DFT results

crystal	symmetry	system	method	result
MgO	Fm-3m	vanadium (V, which isn't a vacancy) on Mg's site	DD-RSH-CAM	V–O nearest-neighbour bond length for charge +3 1.86 Å; distance of the V atom from the lattice site, charge +3 0.00 Å; V–O nearest-neighbour bond length for charge +2 1.88 Å; distance of the V atom from the lattice site, charge +2 0.00 Å; V–O nearest-neighbour bond length for charge +1 2.03 Å; distance of the V atom from the lattice site, charge +1 0.00 Å
β-Ga2O3	-	vanadium-for-gallium substitution, 4i lattice site, nearest-neighbour shell of 6 O atoms, mean separation 2.00 Å	DFT (r2SCAN)	V–O nearest-neighbour bond length for charge +2 1.77 Å; distance of the V atom from the lattice site, charge +2 0.11 Å; V–O nearest-neighbour bond length for charge +1 1.87 Å; distance of the V atom from the lattice site, charge +1 0.04 Å; V–O nearest-neighbour bond length for charge 0 1.95 Å; distance of the V atom from the lattice site, charge 0 0.02 Å